{"compound": "Na3I2Cl", "space_group": "Immm", "method": "r²SCAN with spin–orbit coupling", "magnitude of the valence-band spin splitting [meV]": 0.00, "linear-in-k valence-band spin-splitting parameter [eV Å]": 0.00, "spin-splitting energy ΔE (CB) [meV]": 0.00, "conduction band spin splitting parameter α_c [eV Å]": 0.00}
{"compound": "monoclinic C9H19ClN2O2S2Si", "space_group": "Pc", "method": "r²SCAN with spin–orbit coupling", "magnitude of the valence-band spin splitting [meV]": 1, "spin-splitting energy ΔE (CB) [meV]": 0.00}
{"compound": "triclinic C4H10BClN2O", "space_group": "P-1", "method": "r²SCAN with spin–orbit coupling", "magnitude of the valence-band spin splitting [meV]": 0.00, "linear-in-k valence-band spin-splitting parameter [eV Å]": 0.00, "spin-splitting energy ΔE (CB) [meV]": 0.00, "conduction band spin splitting parameter α_c [eV Å]": 0.00}
{"compound": "monoclinic Ag2Se2O7", "space_group": "P21/c", "method": "r²SCAN with spin–orbit coupling", "magnitude of the valence-band spin splitting [meV]": 0.00, "linear-in-k valence-band spin-splitting parameter [eV Å]": 0.00, "spin-splitting energy ΔE (CB) [meV]": 0.00, "conduction band spin splitting parameter α_c [eV Å]": 0.00}
{"compound": "cubic cesium hexachloropalladate(IV) (Cs2PdCl6)", "space_group": "Fm-3m", "method": "r²SCAN with spin–orbit coupling", "magnitude of the valence-band spin splitting [meV]": 0.00, "linear-in-k valence-band spin-splitting parameter [eV Å]": 0.00, "spin-splitting energy ΔE (CB) [meV]": 0.00, "conduction band spin splitting parameter α_c [eV Å]": 0.00}
{"compound": "triclinic C16H19NO3S", "space_group": "P1", "method": "r²SCAN with spin–orbit coupling", "magnitude of the valence-band spin splitting [meV]": 0.00, "spin-splitting energy ΔE (CB) [meV]": 0.00}
{"compound": "monoclinic C8H8Br2O6", "space_group": "P21/c", "method": "r²SCAN with spin–orbit coupling", "magnitude of the valence-band spin splitting [meV]": 0.00, "linear-in-k valence-band spin-splitting parameter [eV Å]": 0.00, "spin-splitting energy ΔE (CB) [meV]": 0.00, "conduction band spin splitting parameter α_c [eV Å]": 0.00}
{"compound": "monoclinic Cs2Pb2SeS2", "space_group": "C2/m", "method": "r²SCAN with spin–orbit coupling", "magnitude of the valence-band spin splitting [meV]": 0.00, "linear-in-k valence-band spin-splitting parameter [eV Å]": 0.00, "spin-splitting energy ΔE (CB) [meV]": 0.00, "conduction band spin splitting parameter α_c [eV Å]": 0.00}